At the LDA level, the (110) surface of CdSbO2Cl [P21/m] (9.9 Å film) shows an ionization potential of 6.6 eV.
According to BEEF-vdW, a MgCd$_{2}$S$_{3}$(010) slab [Immm, #71] (film 10.7 angstroms in thickness) has an ionization potential of 5.5 eV.
At the vdW-DF3-opt2 level, an alpha-rubidium telluride(010) slab [Pnma, #62] (film 5.5 angstroms in thickness) shows an ionization potential of 2.8 eV. Experimentally, Rb2Te (phase not stated) has an ionisation energy of 3.7 eV (photoemission threshold).
At the PBEsol level, a slab model of the (110) surface of SrSiAs$_{2}$ (slab thickness of about 10 Å, indexed in the ordered cell, As atoms nearest the surface replaced with Bi) shows an ionization potential of 4.4 eV.
At the vdW-DF2 level, a Zn$_{5}$SeTe$_{4}$(100) slab [I$\bar{4}$m2, #119] (film 6.4 angstroms in thickness) shows an ionization potential of 5.5 eV.
At the HLE16 level, a slab model of the (10$\bar{1}$0) surface of Li$_{3}$YAs$_{2}$ (thickness ≈ 11 Å, indices referred to the ordered cell) shows an ionization potential of 4.4 eV.
At the HSE06 level, a strontium trisulfide(100) slab [P$\bar{4}$2$_{1}$m, #113] (film 6.7 angstroms in thickness) shows an ionization potential of 6.0 eV.
According to r2SCAN, niobium replacing tungsten (NbW) in a sheet of tungsten difluoride dioxide (25% Nb doping) has an ionization potential of 9.0 eV.
At the LDA level, a Ga$_{2}$Al$_{3}$As$_{4}$Sb(010) slab [Imm2, #44] (film 8.2 angstroms in thickness) shows an ionization potential of 5.0 eV.
At the PBEsol level, a KAuBr$_{3}$(100) slab [C2/m, #12] (film 21.5 angstroms in thickness) shows an ionization potential of 5.4 eV.
According to r2SCAN, a scandium niobate(110) slab [C2/m, #12] (film 11.1 angstroms in thickness) has an ionization potential of 7.3 eV.
According to HSE06+D3, a 2D form of WMoS$_{2}$Se$_{2}$ [C2/m, #12] (number of layers: 1) (remark: doubtful) has an ionization potential of 5.6 eV.
At the LDA level, a 2D form of Mo$_{2}$SSe$_{2}$Te [C2/m, #12] (number of layers: 1) (remark: doubtful) shows an ionization potential of 5.3 eV.
According to HSE06, a CaMg$_{2}$P$_{2}$O$_{8}$(10$\bar{1}$1) slab [P$\bar{3}$, #147] (film 11.5 angstroms in thickness) has an ionization potential of 7.8 eV.
At the HSE06+D3(BJ) level, the (11-20) surface of GaAlNP [P3m1] (5.2 Å film) shows an ionization potential of 5.9 eV.
At the r2SCAN level, a GaSiO$_{3}$(11$\bar{2}$0) slab [P$\bar{3}$1m, #162] (film 9.4 angstroms in thickness) shows an ionization potential of 7.7 eV.